Simulation summary

1. AlGaAs2 (Cm), (010) face, 7.9 Å thick film: PBE+D3(BJ) (remark: doubtful: it includes the strain energy of another functional's geometry) surface energy 0.82 J/m²
2. HfPdSi (Pnma), (001) face, 3.8 Å thick film: PBE work function 3.56 eV
3. MgZnSiGeO6 (R3), neutral Ge on the Mg site, pure-element reservoirs, 40-atom supercell: PET-OMat-S (machine-learned potential) formation energy 5.12 eV
4. CdMnBr2Cl2, sheet: PBEsol (remark: doubtful) mean electron effective mass 0.81 electron masses
5. BAlAsSb (R3m), (11-20) face, 5.8 Å thick film: HSEsol ionization potential 4.52 eV
6. NiO (Fm-3m): HSE06 (remark: not the ground state) net magnetic moment 1.00 μB per atom
7. CdZnS2 (R3m), (11-20) surface, 3.9 Å film: PBEsol surface energy 0.33 J/m²
8. GaAlP2 (P3m1), neutral Ga-site vacancy, pure-element reservoirs, 36-atom supercell: PBE formation energy 4.38 eV
9. MgSn5O6 (Cm): r2SCAN+rVV10 mean electron effective mass 0.32 electron masses
10. ZrN, (10-10) film, about 8 Å thick, with Nb for the outermost Zr: PBEsol work function 3.62 eV
11. fcc La (Fm-3m): PBE density of states within about 0.2 eV of the Fermi level 1.802 states/eV per atom, mean Fermi velocity 4.491 10⁵ m/s
12. HfZr2N3 (I4/mmm): SevenNet-l3i5 (machine-learned potential) bulk modulus 247 GPa
13. MgLaGa (P31m), neutral Mg-site vacancy, pure-element reservoirs, 27-atom supercell: r2SCAN formation energy 1.48 eV
14. M'-type YTaO4, neutral Ta-site vacancy, 24-atom simulation cell: PBE mean outward shift of the defect site's first shell of neighbours 0.194 Å, largest shift of a host atom 0.336 Å
15. In2NP (P3m1), (11-20) face, 5.8 Å thick film: PBE electron affinity 4.62 eV
16. In4SeS3 (Pm): PET-MAD-S 1.6+D3(BJ) (machine-learned potential) shear modulus (Hill average) 21.14 GPa, Young's modulus (Hill average) 52.52 GPa, highest zone-centre vibration of the computed cell 326.1 cm⁻¹, energy of mixing from InS and InSe in the Pnnm structure 4.540 meV/atom, Poisson's ratio (Hill average) 0.242, longitudinal speed of sound in a polycrystal 3.402 km/s
17. MgCoF4 (Cmmm), (010) face, 9.9 Å thick film: CHGNet 0.3.0 (machine-learned potential) surface energy 0.44 J/m²
18. PtPdSi2 (P21/m), (010) face, 5.3 Å thick film: LDA surface energy 1.76 J/m²
19. ferroelectric LiTaO3, (11-20) face, 10.4 Å thick film: revPBE ionization potential 6.37 eV
20. Al2PCl (Pmn21), 2D sheet, thickness 1 layer: HSE06@PBE electron affinity 5.15 eV
21. ZrTiN2 (P4/mmm): r2SCAN density of states within about 0.2 eV of the Fermi level 0.419 states/eV per atom, mean Fermi velocity 7.302 10⁵ m/s
22. PdPtS2 (Pmm2): PBE lattice constant a 3.532 Å, lattice constant b 6.134 Å, lattice constant c 10.61 Å
23. Nb6BiSb (Pm-3), neutral Bi on the Nb site, 32-atom simulation cell: PBEsol mean outward shift of the defect site's first shell of neighbours 0.066 Å, largest shift of a host atom 0.136 Å
24. B1 HfC, (110) face, 6.5 Å thick film: LDA (VWN) density of states within about 0.2 eV of the Fermi level 0.261 states/eV per atom